Simulation summary

At the HSE06-D3(BJ)//r2SCAN+rVV10 level, the reaction Si3H8 → SiH2(SiH3)* + SiH3* (opening one of the surface's Si-Si bonds) on H–Si(110) (every top-layer Si singly H-terminated) (simulation cell cross-section 1.25 nm²) (remark: not checked against measurements) shows an adsorbed-product state energy with respect to the isolated reactants (with annealing of the surface) of 0.39 eV.

At the transition-state theory on r2SCAN+rVV10 level, the reaction MoCl5 → MoCl4* + Cl* at a full inhibitor layer of bis(dimethylamino)dimethylsilane (bound by SiMe2(NMe2)2 + H* → SiC4H12N* + C2H7N; 2.0 per nm²) on a-MoO3 surface (4.1 OH nm⁻²) representing the native oxide of molybdenum (1.46 nm² periodic slab, gas held at 10 Pa) (remark: not checked against measurements; a structure isn't fully relaxed; an unconfirmed saddle; one patch of a glass that a learned potential made; with estimated vibrations) shows a log10 of the attempt frequency for reaction from the adsorbed state in s⁻¹ at 400 °C of 13.2 and a lg(k/s⁻¹) for the reaction starting from the adsorbed state, 400 °C of 12.6.

According to transition-state theory on rev-vdW-DF2//r2SCAN+rVV10, the reaction MoO2Cl2 → MoO2Cl* + Cl* at a full inhibitor layer of (dimethylamino)trimethylsilane (bound by SiMe3(NMe2) + H* → SiC3H9* + C2H7N; 2.8 per nm²) on wurtzite ZnO(0001) surface hydroxylated with 5.6 OH/nm² at bridging sites (1.44 nm² periodic slab, gas held at 10 Pa) (remark: not checked against measurements; a product has no bond to the surface, and might desorb; a surface atom is drawn up, over an unknown barrier; from a constrained structure, not a true saddle; the polar slab has an unscreened field; the product can fall back, so it assumes a further step that takes 1 s; the top may be a constrained point on the way into the layer; with estimated vibrations) has a log10 of net reaction events per site per second at 250 °C, disregarding competing reactions of -9.8, a log10 of net reaction events per site per second at 400 °C, disregarding competing reactions of -10.7 and a log10 of net reaction events per site per second at 550 °C, disregarding competing reactions of -11.2.

At the transition-state theory on r2SCAN+rVV10 level, the reaction [C6H15O3Si]* + HfCp2Me2 → Me* + [C6H15O3Si]Hf(C5H5)2Me* (HfCp2Me2 = bis(cyclopentadienyl)dimethylhafnium) at a full inhibitor layer of trimethoxy(propyl)silane (bound by Si(nPr)(OMe)3 → SiC6H15O3* + ½ H2; 1.9 per nm²), less one molecule per cell, on Ru(0001) (clean surface) (1.57 nm² periodic slab, gas held at 10 Pa) (remark: not checked against measurements; from a constrained structure, not a true saddle; the product can fall back, so it assumes a further step that takes 1 s; with estimated vibrations) shows a log10 of net reaction events per site per second at 150 °C, disregarding competing reactions of -12.5, a log10 of net reaction events per site per second at 250 °C, disregarding competing reactions of -9.8 and a log10 of net reaction events per site per second at 350 °C, disregarding competing reactions of -9.5.

According to transition-state theory on optB88-vdW//r2SCAN+rVV10, WCl5 adsorbed on a full inhibitor layer of bis(dimethylamino)dimethylsilane (bound by SiMe2(NMe2)2 → SiC4H12N* + C2H6N*; 1.1 per nm²) on TiN(100) (clean surface) (simulation cell cross-section 1.78 nm²) (remark: not checked against measurements; with estimated vibrations) has an Arrhenius desorption activation energy of the intact molecule at 400 °C of 2.79 eV, a decadic logarithm of the molecular desorption rate constant in s⁻¹ at 250 °C of -8.2, a decadic logarithm of the molecular desorption rate constant in s⁻¹ at 400 °C of -2.2 and a decadic logarithm of the molecular desorption rate constant in s⁻¹ at 550 °C of 1.6.

According to optB88-vdW//r2SCAN+rVV10, H2 adsorbed on a full inhibitor layer of acetic acid (bound by AcOH + OH* → C2H3O2* + H2O; 3.4 per nm²) on amorphous WO3 with 4.1 × 10¹⁴ OH/cm² (model of W native oxide) (simulation cell cross-section 1.46 nm²) (remark: r2SCAN+rVV10 missed its lab check on layers' densities and losses; one patch of a glass that a learned potential made; the reference surface relaxed to a lower form) has a molecular adsorption energy (negative if bound) of -0.16 eV.

According to rev-vdW-DF2//r2SCAN+rVV10, the reaction O-H* + RuCpEt(CO)2 → O-Ru(C5H5)(CO)2* + C2H6 (RuCpEt(CO)2 = dicarbonyl(cyclopentadienyl)(ethyl)ruthenium) at a full inhibitor layer of acetic acid (bound by AcOH + OH* → C2H3O2* + H2O; 3.4 per nm²), less one molecule per cell, on amorphous SiO2 with 4.1 OH per nm² (1.45 nm² cell) (remark: not checked against measurements; one patch of a glass that a learned potential made; the slab has a lower form) has a transition-state energy relative to the separated reactants of 0.95 eV, an activation barrier relative to the adsorbed state of 1.56 eV, a ΔE‡ shift of the TS level by the inhibitor (inhibited − uninhibited, best site on each) of 0.80 eV, a reaction energy to the adsorbed products, relative to the separated reactants of -0.64 eV and a reaction energy between isolated reactants and isolated products of -0.37 eV.

At the transition-state theory on rev-vdW-DF2//r2SCAN+rVV10 level, the reaction F* + Hf(MeCp)2Me(OMe) → OMe* + Hf(MeCp)2MeF (Hf(MeCp)2Me(OMe) = methoxo(methyl)bis(methylcyclopentadienyl)hafnium) on F-terminated amorphous Al2O3 (7.2 F nm⁻²) (2.22 nm² periodic slab, gas held at 10 Pa) (remark: this method missed its lab check on sticking probabilities; a higher saddle may lie on the way; one patch of a glass that a learned potential made; the slab has a lower form) shows a log10 of net reaction events per site per second at 150 °C, disregarding competing reactions of -2.1, a log10 of net reaction events per site per second at 250 °C, disregarding competing reactions of 0.6, a log10 of net reaction events per site per second at 350 °C, disregarding competing reactions of 0.7 and a log10 of net reaction events per site per second at 450 °C, disregarding competing reactions of 0.0.